{"compound": "IrNiGaBi", "space_group": "Pmn21, No. 31", "method": "PET-OMat-S (machine-learned potential)", "remark": "without LO-TO splitting", "highest phonon wavenumber at q = 0 (without LO–TO splitting) [cm^-1]": 236}
{"compound": "CoCuAl", "space_group": "P3m1", "method": "EAM (force field)", "remark": "doubtful: it relaxed to a cell whose proportions differ from the given one's by over 8%; without LO-TO splitting", "highest phonon wavenumber at q = 0 (without LO–TO splitting) [cm^-1]": 262}
{"compound": "Zr3CN2", "space_group": "P-3m1, No. 164", "method": "PBEsol", "remark": "without LO-TO splitting", "highest phonon wavenumber at q = 0 (without LO–TO splitting) [cm^-1]": 590}
{"compound": "SrLaBi", "space_group": "I4/mmm, No. 139", "method": "PET-OMat-S (machine-learned potential)", "remark": "without LO-TO splitting", "highest phonon wavenumber at q = 0 (without LO–TO splitting) [cm^-1]": 106}
{"compound": "SnPtSe4", "space_group": "Imma, No. 74", "method": "PBE", "remark": "without LO-TO splitting", "highest phonon wavenumber at q = 0 (without LO–TO splitting) [cm^-1]": 220}
{"compound": "ordered GeSe0.5Te0.5", "space_group": "Cm, No. 8", "method": "PET-OMat-S (machine-learned potential)", "remark": "without LO-TO splitting", "highest phonon wavenumber at q = 0 (without LO–TO splitting) [cm^-1]": 185}
{"compound": "Fe3Ni2", "space_group": "R-3m, No. 166", "method": "EAM (force field)", "remark": "without LO-TO splitting", "highest phonon wavenumber at q = 0 (without LO–TO splitting) [cm^-1]": 284}
{"compound": "Ni5Ag2", "space_group": "C2/m, No. 12", "method": "EAM (force field)", "remark": "without LO-TO splitting", "highest phonon wavenumber at q = 0 (without LO–TO splitting) [cm^-1]": 258}
{"compound": "TaW3Mo", "space_group": "Fmm2", "method": "PBEsol", "remark": "without LO-TO splitting", "highest phonon wavenumber at q = 0 (without LO–TO splitting) [cm^-1]": 237}
{"compound": "ZrPtS2Se2", "space_group": "Pm, No. 6", "method": "MACE-MPA-0+D3(BJ) (machine-learned potential)", "remark": "without LO-TO splitting", "highest phonon wavenumber at q = 0 (without LO–TO splitting) [cm^-1]": 348}
{"compound": "Hf2ZrS4Se2", "space_group": "C2/m, No. 12", "method": "PET-OMAD-S+D3(BJ) (machine-learned potential)", "remark": "without LO-TO splitting", "highest phonon wavenumber at q = 0 (without LO–TO splitting) [cm^-1]": 329}
{"compound": "YVAl6", "space_group": "I4mm, No. 107", "method": "PET-OMat-S (machine-learned potential)", "remark": "without LO-TO splitting", "highest phonon wavenumber at q = 0 (without LO–TO splitting) [cm^-1]": 331}
{"compound": "Mg4Zn3O7", "space_group": "C2/m, No. 12", "method": "rigid-ion Morse (force field)", "remark": "without LO-TO splitting", "highest phonon wavenumber at q = 0 (without LO–TO splitting) [cm^-1]": 658}
{"compound": "BiSi2TaO8", "space_group": "I-4m2, No. 119", "method": "PBE", "remark": "without LO-TO splitting", "highest phonon wavenumber at q = 0 (without LO–TO splitting) [cm^-1]": 1020}
{"compound": "IrWO5", "space_group": "Amm2, No. 38", "method": "SevenNet-l3i5 (machine-learned potential)", "remark": "without LO-TO splitting", "highest phonon wavenumber at q = 0 (without LO–TO splitting) [cm^-1]": 830}
{"compound": "Pt3In5Ga", "space_group": "I-4m2, No. 119", "method": "PBE", "remark": "without LO-TO splitting", "highest phonon wavenumber at q = 0 (without LO–TO splitting) [cm^-1]": 160}
{"compound": "MoCoSi", "space_group": "F-43m, No. 216", "method": "PET-OMat-S (machine-learned potential)", "remark": "without LO-TO splitting", "highest phonon wavenumber at q = 0 (without LO–TO splitting) [cm^-1]": 317}
{"compound": "SiCO4", "space_group": "C2221, No. 20", "method": "SevenNet-0+D3(BJ) (machine-learned potential)", "remark": "without LO-TO splitting", "highest phonon wavenumber at q = 0 (without LO–TO splitting) [cm^-1]": 1141}
{"compound": "NaLiSe", "space_group": "F-43m, No. 216", "method": "PBE", "remark": "without LO-TO splitting", "highest phonon wavenumber at q = 0 (without LO–TO splitting) [cm^-1]": 235}
{"compound": "ZrTiNbN3", "space_group": "Imm2, No. 44", "method": "PET-MAD-S 1.6 (machine-learned potential)", "remark": "without LO-TO splitting", "highest phonon wavenumber at q = 0 (without LO–TO splitting) [cm^-1]": 526}
{"compound": "CoNiB2", "space_group": "P21/m", "method": "PET-OMat-S (machine-learned potential)", "remark": "without LO-TO splitting", "highest phonon wavenumber at q = 0 (without LO–TO splitting) [cm^-1]": 715}
{"compound": "RhNi2Al3", "space_group": "C2/m", "method": "PBEsol", "remark": "without LO-TO splitting", "highest phonon wavenumber at q = 0 (without LO–TO splitting) [cm^-1]": 386}
{"compound": "LaSi2TaO8", "space_group": "I-4m2, No. 119", "method": "PBEsol", "remark": "without LO-TO splitting", "highest phonon wavenumber at q = 0 (without LO–TO splitting) [cm^-1]": 1033}
{"compound": "PtNiTe2", "space_group": "R3m, No. 160", "method": "LDA", "remark": "without LO-TO splitting", "highest phonon wavenumber at q = 0 (without LO–TO splitting) [cm^-1]": 240}